| Crystal | System | Method | Remark | Result |
|---|---|---|---|---|
| vacant O site with NH introduced, near the interface of amorphous SiO2 on amorphous InGaZnO4 | 6.4 Å into the a-InGaZnO4 from interface 1 | HSE06 | one site in one model; a metastable level; the glass itself may hold the carrier; the passivant doesn't stay bonded at the defect; includes a wider rearrangement of the stack; an unsure charge correction; this method missed its lab check | +3/+2 trap level above the valence band edge of amorphous InGaZnO4 2.38 eV; +2/+1 trap level above the valence band edge of amorphous InGaZnO4 2.17 eV |
| oxygen vacancy near the a-Al2O3/a-InGaZnO4 interface | 2.0 Å from interface 2 in a-Al2O3, coordinated by 2 Al | TASK | one site in one model; a metastable level in HSE06; the same calculation in HSE06 missed its lab check | +1/0 trap level above the valence band edge of amorphous InGaZnO4 2.27 eV |